First-principles data

| Compound | Symmetry | measured | Functional | Bulk modulus [GPa] |
|---|---|---|---|---|
| Zn21S20 | Cm, #8 | - | r2SCAN | 73 |
| orthorhombic Bi2S3 | - | bulk modulus 36.6 GPa | r2SCAN | 28 |